Calculated properties

| Formula | System | Method | Remark | Result |
|---|---|---|---|---|
| hydrogen interstitial (H_i) in amorphous Ga-Zn oxide with Ga:Zn = 5:1 | site mean | r2SCAN + transition-state theory | a learned potential made the glass; not checked against measurements | order of magnitude (log10) of the per-second rate of the lowest-barrier H hop among the metals at 100 °C, charge state -1 2.3; order of magnitude (log10) of the per-second rate of the lowest-barrier H hop among the metals at 250 °C, charge state -1 5.4; order of magnitude (log10) of the per-second rate of the lowest-barrier H hop among the metals at 400 °C, charge state -1 7.1 |
| an O vacancy in amorphous In-Zn oxide (In:Zn = 1:3) | mean over sites | HSE06 (relaxed in HSE06) + transition-state theory with r2SCAN prefactors | a learned potential made the glass; not checked against measurements | log10 vacancy hopping rate [s⁻¹], lowest-Ea jump, charge +2, 100 °C 5.3; log10 vacancy hopping rate [s⁻¹], lowest-Ea jump, charge +2, 250 °C 7.6; log10 vacancy hopping rate [s⁻¹], lowest-Ea jump, charge +2, 400 °C 8.8 |
| amorphous Ga-Zn-O (Ga:Zn = 1:2) containing one interstitial H₂ molecule | averaged over void-adjacent sites | HISS + transition-state theory with r2SCAN prefactors | a learned potential made the glass; not checked against measurements | common logarithm of the H₂ → M–H + hydroxyl hop rate per second over the lowest barrier, q = 0, 100 °C 5.3; common logarithm of the H₂ → M–H + hydroxyl hop rate per second over the lowest barrier, q = 0, 250 °C 7.0; common logarithm of the H₂ → M–H + hydroxyl hop rate per second over the lowest barrier, q = 0, 400 °C 8.0 |
| single H₂ molecule in an interstitial position in amorphous In₂O₃ | averaged over void-adjacent sites | r2SCAN + transition-state theory | a learned potential made the glass; not checked against measurements | log10 of the hop frequency (s⁻¹) of H₂ over its lowest migration barrier at 100 °C, q = 0 1.5; log10 of the hop frequency (s⁻¹) of H₂ over its lowest migration barrier at 250 °C, q = 0 4.7; log10 of the hop frequency (s⁻¹) of H₂ over its lowest migration barrier at 400 °C, q = 0 6.4 |
| an O vacancy in amorphous In-Ga-Zn oxide (In:Ga:Zn = 1:3:6) | mean over sites | HSE06 + transition-state theory with r2SCAN prefactors | a learned potential made the glass; not checked against measurements | log10 vacancy hopping rate [s⁻¹], lowest-Ea jump, charge +2, 100 °C 3.4; log10 vacancy hopping rate [s⁻¹], lowest-Ea jump, charge +2, 250 °C 6.2; log10 vacancy hopping rate [s⁻¹], lowest-Ea jump, charge +2, 400 °C 7.7 |
| interstitial H₂ in a-InGaZnO with In:Ga:Zn = 2:1:3 | averaged over void-adjacent sites | HSE06 (relaxed in HSE06) + transition-state theory with r2SCAN prefactors | a learned potential made the glass; not checked against measurements | common logarithm of the H₂ → M–H + hydroxyl hop rate per second over the lowest barrier, q = 0, 100 °C 6.3; common logarithm of the H₂ → M–H + hydroxyl hop rate per second over the lowest barrier, q = 0, 250 °C 8.0; common logarithm of the H₂ → M–H + hydroxyl hop rate per second over the lowest barrier, q = 0, 400 °C 8.9 |
| amorphous In-Zn-O (In:Zn = 5:1) containing one interstitial H₂ molecule | averaged over void-adjacent sites | HSE06 + transition-state theory with r2SCAN prefactors | a learned potential made the glass; not checked against measurements | log10 of the hop frequency (s⁻¹) of H₂ over its lowest migration barrier at 100 °C, q = 0 0.4; log10 of the hop frequency (s⁻¹) of H₂ over its lowest migration barrier at 250 °C, q = 0 3.8; log10 of the hop frequency (s⁻¹) of H₂ over its lowest migration barrier at 400 °C, q = 0 5.7 |
| interstitial H₂ in a-InGaZnO with In:Ga:Zn = 1:3:2 | averaged over void-adjacent sites | DD-PBE0 + transition-state theory with r2SCAN prefactors | a learned potential made the glass; not checked against measurements | common logarithm of the H₂ → M–H + hydroxyl hop rate per second over the lowest barrier, q = 0, 100 °C 2.0; common logarithm of the H₂ → M–H + hydroxyl hop rate per second over the lowest barrier, q = 0, 250 °C 4.8; common logarithm of the H₂ → M–H + hydroxyl hop rate per second over the lowest barrier, q = 0, 400 °C 6.4 |
| O vacancy holding two H in amorphous In-Zn oxide (In:Zn = 2:1) | site mean | r2SCAN + transition-state theory | a learned potential made the glass; not checked against measurements; in r2SCAN it would probably ionise first at some sites | order of magnitude (log10) of the per-second rate of the lowest-barrier H hop among the metals at 100 °C, charge state 0 1.9; order of magnitude (log10) of the per-second rate of the lowest-barrier H hop among the metals at 250 °C, charge state 0 5.1; order of magnitude (log10) of the per-second rate of the lowest-barrier H hop among the metals at 400 °C, charge state 0 6.9 |
| V_O+2H complex in a-InGaZnO (In:Ga:Zn = 3:1:1) | site mean | r2SCAN + transition-state theory | a learned potential made the glass; not checked against measurements | order of magnitude (log10) of the per-second rate of the lowest-barrier H hop among the metals at 100 °C, charge state 0 5.9; order of magnitude (log10) of the per-second rate of the lowest-barrier H hop among the metals at 250 °C, charge state 0 7.9; order of magnitude (log10) of the per-second rate of the lowest-barrier H hop among the metals at 400 °C, charge state 0 9.1 |
| O vacancy holding two H in amorphous Ga-Zn oxide (Ga:Zn = 2:1) | site mean | HSE06 (relaxed in HSE06) + transition-state theory with r2SCAN prefactors | a learned potential made the glass; not checked against measurements | order of magnitude (log10) of the per-second rate of the lowest-barrier H hop among the metals at 100 °C, charge state 0 2.1; order of magnitude (log10) of the per-second rate of the lowest-barrier H hop among the metals at 250 °C, charge state 0 5.3; order of magnitude (log10) of the per-second rate of the lowest-barrier H hop among the metals at 400 °C, charge state 0 7.0 |
| oxygen vacancy (V_O) in amorphous indium gallium oxide with In:Ga = 1:5 | site mean | DD-PBE0 + transition-state theory with r2SCAN prefactors | a learned potential made the glass; not checked against measurements | log10 vacancy hopping rate [s⁻¹], lowest-Ea jump, charge +2, 100 °C 2.9; log10 vacancy hopping rate [s⁻¹], lowest-Ea jump, charge +2, 250 °C 5.8; log10 vacancy hopping rate [s⁻¹], lowest-Ea jump, charge +2, 400 °C 7.4 |
| O vacancy holding two H in amorphous In-Ga oxide (In:Ga = 1:2) | site mean | HSE06 (relaxed in HSE06) + transition-state theory with r2SCAN prefactors | a learned potential made the glass; not checked against measurements; a larger cell would probably lower r2SCAN's barrier at some sites | common logarithm of the lowest-barrier rate per second for one of two metal-bound H moving to form a hydroxyl, the other H staying on metal, q = 0, 100 °C -3.2; common logarithm of the lowest-barrier rate per second for one of two metal-bound H moving to form a hydroxyl, the other H staying on metal, q = 0, 250 °C 1.5; common logarithm of the lowest-barrier rate per second for one of two metal-bound H moving to form a hydroxyl, the other H staying on metal, q = 0, 400 °C 4.1 |
| interstitial H₂ in a-InGaZnO with In:Ga:Zn = 5:1:6 | averaged over void-adjacent sites | HSE06 (relaxed in HSE06) + transition-state theory with r2SCAN prefactors | a learned potential made the glass; not checked against measurements | common logarithm of the H₂ → M–H + hydroxyl hop rate per second over the lowest barrier, q = 0, 100 °C 7.4; common logarithm of the H₂ → M–H + hydroxyl hop rate per second over the lowest barrier, q = 0, 250 °C 8.8; common logarithm of the H₂ → M–H + hydroxyl hop rate per second over the lowest barrier, q = 0, 400 °C 9.5 |
| interstitial H in amorphous InGaZnO4 | mean over sites | r2SCAN + transition-state theory | a learned potential made the glass; not checked against measurements | log10 of the intersite proton jump rate in Hz at 100 °C, lowest-barrier hop between O sites, charge state +1 5.2; log10 of the intersite proton jump rate in Hz at 250 °C, lowest-barrier hop between O sites, charge state +1 7.5; log10 of the intersite proton jump rate in Hz at 400 °C, lowest-barrier hop between O sites, charge state +1 8.7 |
| interstitial H in amorphous In-Ga-Zn oxide (In:Ga:Zn = 1:1:2) | mean over sites | HISS + transition-state theory with r2SCAN prefactors | a learned potential made the glass; not checked against measurements; only 11 of 32 sites gave a value; in r2SCAN it would probably ionise first at some sites; a larger cell would probably lower r2SCAN's barrier at most sites | log10 k_hop(100 °C) in s⁻¹, minimum-Ea transfer of H from a metal cation to a lattice oxygen giving OH, charge state -1 -5.4; log10 k_hop(250 °C) in s⁻¹, minimum-Ea transfer of H from a metal cation to a lattice oxygen giving OH, charge state -1 -0.1; log10 k_hop(400 °C) in s⁻¹, minimum-Ea transfer of H from a metal cation to a lattice oxygen giving OH, charge state -1 3.0 |